DFT results

Compound; Symmetry; Functional; Theoretical density [g/cm³]; Average nearest-neighbor distance [Å]; a-axis lattice constant [Å]; Cell length b [Å]; c-axis lattice parameter [Å]; Angle β between the conventional lattice vectors a and c [°]
C3NbTi2W; Cm; DFT-PBEsol; 8.500; 2.098; 10.04; 3.059; 5.286; 100.4